La2Ru2GeSi in P4mm was studied in r²SCAN+SOC, where its volume equals 21.9 Å3/atom.
monoclinic Fr2Na3BrCl4 in Cm, #8 was studied in DFT-PBEsol, where its static dielectric constant equals 6.6.
tetragonal CaMg2Cu4 in I4/mmm, #139 was studied in DFT (LDA), where its DOS near EF (about ±0.2 eV) equals 0.336 states/eV per atom.
tetragonal ZrNbRe2 in P4/mmm, #123 ([100]–[001] shear strain: +1.12%) was studied in hybrid DFT (HSE06), where its DOS near EF (about ±0.2 eV) equals 0.478 states/eV per atom, its average Fermi velocity equals 6.209 10⁵ m/s, its strain energy Es equals 0.591 meV/atom and its tangential stress equals 0.990 GPa.
Measurements on TlI (CsCl type, Pm-3m) find a zone-centre TO phonon of 53 cm⁻¹ (infrared absorption). TlI in Fm-3m was studied in optB88-vdW (remark: without LO-TO splitting), where its top zone-centre optical mode equals 53 cm⁻¹.
cubic MoGe in P2_13, #198 was studied in DFT-PBEsol, where its λep equals 0.874 and its electronic mean free path at T = 300 K equals 1.660 nm.
HfNbVN3 in P312 was studied in optB86b-vdW, where its net magnetic moment μ equals 0.12 Bohr magnetons per atom.
Within rVV10, monoclinic PdSiS4 in C2/m, #12 is found to have a harmonic mean of the directional hole effective masses of 0.890 m_e, a polycrystalline shear modulus in the Voigt-Reuss-Hill approximation of 27.49 GPa, a polycrystalline Young's modulus (Hill) of 69.21 GPa and a Hill-averaged Poisson ratio of 0.259.
tetragonal Rb2CdF2Br2 in I4/mmm, #139 (constrained to the Rb2CdF2Cl2 lattice) was studied in r²SCAN+D3(BJ), where its static dielectric constant equals 5.6.
Within hybrid DFT (HSE06), tetragonal LiBaScSb2 in I-4m2, #119 is found to have a heat of formation of -1.06 eV atom⁻¹.
BeZnSeTe in R3m was studied in DFT (r2SCAN) (remark: doubtful), where its κph ∥ c at 300 K equals 18.07 W/mK.
Within DFT (r2SCAN), W3VSi2C6 in P3m1 (at 2.5 GPa) is found to have a volume of 11.6 Å3/atom.
tetragonal K2CdO2 in I4/mmm, #139 was studied in PET-OMat-S (machine-learned potential), where its bulk modulus equals 27 GPa.
orthorhombic ordered CsCuClI0.5Br0.5 in Amm2, #38 (+3% [001] uniaxial strain) was studied in DD-RSH-CAM, where its calculated Eg (direct) equals 5.190 eV.
Within DFT-PBEsol, trigonal ordered W0.5Mo0.5SiC2 in P3m1, #156 is found to have a heat of formation of 0.19 eV atom⁻¹.
tetragonal CaPdAl6 in P4/mmm, #123 ((001) biaxial strain, ε = -2.4%) was studied in DFT (r2SCAN), where its lattice strain Δd/d0 of the (001) planes equals 2.682 %.
Within r²SCAN+D3(BJ)+SOC, cubic Zn3Ge in Pm-3m, #221 is found to have a volume of 15.2 Å3/atom.
Within HSE12, rhombohedral BaMgS2O8 in R-3, #148 is found to have a calculated band gap of 8.72 eV.
orthorhombic GeClI in Pnma, #62 (constrained to the SnClI lattice) was studied in r²SCAN+rVV10 (remark: without LO-TO splitting), where its top zone-centre optical mode equals 304 cm⁻¹.
Within PBEsol+SOC, tetragonal Ag4RhNi in I422, #97 is found to have a DOS near EF (about ±0.2 eV) of 0.662 states/eV per atom, a maximum site-projected spin moment of 0.591 Bohr magnetons and a highest atom-resolved orbital moment mL in absolute value of 0.047 Bohr magnetons.
Within r²SCAN+D3(BJ)-ATM, rhombohedral CaGa2As2O7 in R32, #155 is found to have a calculated band gap of 4.43 eV.
tetragonal CoCuSn4 in P4/mmm, #123 was studied in DFT-PBEsol, where its DOS near EF (about ±0.2 eV) equals 0.432 states/eV per atom.
Within DFT-PBEsol, tetragonal TaPdGe2 in P4/nmm, #129 (constrained to the TaCuGe2 lattice) is found to have a DOS near EF (about ±0.2 eV) of 0.486 states/eV per atom.
Within DFT (r2SCAN), Ir3Ga2Al in P4/mmm is found to have a heat of formation of -0.63 eV atom⁻¹.
Hf3CO2 in Immm (+1% biaxial strain in the (001) plane) was studied in HISS+SOC, where its DOS near EF (about ±0.2 eV) equals 0.218 states/eV per atom, its strain energy Es equals 3.269 meV/atom and its average in-plane stress (tensile positive) equals 4.277 GPa.
rhombohedral HgPbO3 in R3c, #161 was studied in DFT (LDA), where its elastic stiffness constant C44 equals 40.03 GPa, its maximum zone-centre vibrational frequency of the computational cell equals 559.9 cm⁻¹, its Hill-averaged Poisson ratio equals 0.357, its longitudinal wave speed cL in a polycrystal equals 4.180 km/s, its S-wave velocity of the polycrystalline material equals 1.972 km/s and its Debye temperature from elastic constants equals 275.4 K.
Mg2CdZnO4 in P-4m2 (+1% uniaxial strain along [001]) was studied in DFT (r2SCAN), where its static dielectric constant equals 7.5.
A15 Nb3Bi was studied in DFT (r2SCAN), where its DOS near EF (about ±0.4 eV) equals 0.573 states/eV per atom and its maximum zone-centre vibrational frequency of the computational cell equals 209.3 cm⁻¹.
In experiments on unstrained PbTe (rock salt, Fm-3m), the band gap is 0.31 eV (300 K). Within rev-vdW-DF2, hexagonal PbTe (lead monotelluride) in P6_3/mmc, #194 ((11-20) biaxial strain, ε = +1.2%) is found to have a calculated band gap of 0.00 eV.
rhombohedral PtGe4S2Se3 in R3m, #160 was studied in PET-OMAD-S (machine-learned potential), where its lowest optical phonon frequency at Γ (imaginary shown as negative) equals -66.54 cm⁻¹.
tetragonal YZn2Al2 in I4/mmm, #139 was studied in DFT (r2SCAN), where its electron-phonon resistivity at 300 K equals 12.1 μΩ·cm.
monoclinic Mg2OS in Cm, #8 was studied in DFT (r2SCAN) (remark: without LO-TO splitting), where its top zone-centre optical mode equals 548 cm⁻¹.